Calculated properties

| compound | space group | theory | result |
|---|---|---|---|
| AcCdPO | P4/nmm, No. 129 | r2SCAN meta-GGA | distance between the nearest actinium and oxygen atoms 2.48 Å; distance between the nearest cadmium and phosphorus atoms 2.69 Å |
| Ca<sub>2</sub>NiC<sub>4</sub> | Ibam, No. 72 | r2SCAN meta-GGA | energy spacing of the two uppermost valence bands 0.00 eV |
| Ca3SnTe4 | P4/mmm | r2SCAN with spin–orbit coupling | r²SCAN energy gap with spin-orbit interaction 0.68 eV |
| ScHfAg<sub>6</sub> | Pmm2, No. 25 | r2SCAN meta-GGA | resistivity × MFP, worst axis 21.0 ×10⁻¹⁶ Ω m² |